Calculated properties

Within GGA-PBEsol, the S_O defect (site 7 of 7) in La₂Zr₂GeO₉ in C2/m (1-in-18 replacement) is found to have a substitution energy of 3.07 eV.